DFT results

Crystal; Symmetry; Case; Theory; Remark; Result
Ti3TaZn2; P-3m1; -; r2SCAN meta-GGA; doubtful; "resistivity from phonons at 300 K (in the basal plane) 131.4 μΩ cm; resistivity from phonons at 300 K (along c) 96.81 μΩ cm; electron-phonon coupling constant λ 0.850; electrons' mean free path at 300 K 1.228 nm"
Zn3Al2S5Se; R3; under biaxial strain of -1.5% in the (0001) plane, other dimensions fixed; DFT (PBEsol); without LO-TO splitting; top optical phonon 437 cm-1